With DFT (PBEsol), we obtain for a monoclinic GaInSb2(010) slab in Cm, no. 8 (film thickness 8.7 Å) (remark: doubtful: it includes the strain energy of another functional's geometry) a surface formation energy of 0.48 J/m2.
Calculations on the (10-10) surface of wurtzite InN in P63mc (15.3 Å film) with r2SCAN meta-GGA yield a surface formation energy of 1.45 J/m2.
Calculations on the (010) surface of Ni2GeSi in P21/m (5.1 Å film) with r2SCAN meta-GGA (remark: doubtful: it includes the strain energy of another functional's geometry) yield a surface formation energy of 1.69 J/m2.
Calculations on an orthorhombic MoWN2(100) slab in Pmm2, no. 25 (film thickness 7.1 Å) with PET-OMAD-S (machine-learned potential) yield a surface formation energy of 2.00 J/m2.
Calculations on a rhombohedral TaYC2(11-20) slab in R-3m, no. 166 (film thickness 6.5 Å) with PET-OMat-S (machine-learned potential) yield a surface formation energy of 2.13 J/m2.
With rVV10, we obtain for an orthorhombic NiPtSi2(100) slab in Pmn21, no. 31 (film thickness 7.0 Å) (remark: doubtful: it includes the strain energy of another functional's geometry) a surface formation energy of 1.71 J/m2.
With DFT (PBEsol), we obtain for a MnP-type PdSi(001) slab in Pnma, no. 62 (film thickness 6.1 Å) a surface formation energy of 1.79 J/m2.
Calculations on a trigonal Ta2NbO6(10-10) slab in P-3m1, no. 164 (film thickness 9.4 Å) with DFT (PBE) yield a surface formation energy of 0.45 J/m2.
Calculations on a trigonal ZnHg2S2Se(11-20) slab in P3m1, no. 156 (film thickness 8.3 Å) with PET-OMat-S+D3(BJ) (machine-learned potential) yield a surface formation energy of 0.32 J/m2.
With rSCAN, we obtain for a tetragonal AlIn2Sb3(100) slab in I-4m2, no. 119 (film thickness 4.5 Å) (remark: doubtful: it includes the strain energy of another functional's geometry) a surface formation energy of 0.41 J/m2.
With DFT (PBEsol), we obtain for a tetragonal Co2Rh2Ru(110) slab in I4/mmm, no. 139 (film thickness 3.7 Å) a surface formation energy of 2.85 J/m2.
Experimentally, the (110) surface of GaP (F-43m) has a surface energy of 0.94 J/m² ((110) face, fracture energy, fracture experiments). Calculations on a zincblende GaP(110) slab in F-43m, no. 216 (film thickness 9.7 Å) with r2SCAN meta-GGA yield a surface formation energy of 0.91 J/m2.
With DFT-LDA, we obtain for a xenotime YPO4(110) slab in I41/amd, no. 141 (film thickness 12.2 Å) (remark: doubtful: it includes the strain energy of another functional's geometry) a surface formation energy of 1.17 J/m2.
With SevenNet-l3i5 (machine-learned potential), we obtain for an orthorhombic TiSiO4(100) slab in Cmmm, no. 65 (film thickness 6.2 Å) a surface formation energy of 0.41 J/m2.
Calculations on a cubic Cu3Pt(111) slab in Pm-3m, no. 221 (film thickness 8.6 Å) with DFT (PBE) yield a surface formation energy of 1.37 J/m2.
With r2SCAN meta-GGA, we obtain for a tetragonal Ti3CN2(001) slab in I4/mmm, no. 139 (film thickness 19.1 Å) a surface formation energy of 1.28 J/m2.